First-principles data

Within r2SCAN+rVV10, the band of the Hf-N stretch of NH2 bonded to Hf (mixed with the motion of the slab's own bonds; one mode per cell) at the reacting site after the step O-HfCl3* + NH3 → O-HfCl2(NH2)* + HCl (earlier: HfCl4 binds at O-H and loses Cl as HCl) on α-cristobalite SiO₂(101) slab bearing 4.9 single silanols (≡Si-OH) per square nanometer of surface (slab model with a cell area of 1.6 nm²) (remark: the product may have lower forms) is found to have an average bond length for the stretching mode of 2.054 Å and a longitudinal Cartesian force constant between the bonded atoms of 16.0 eV/Å².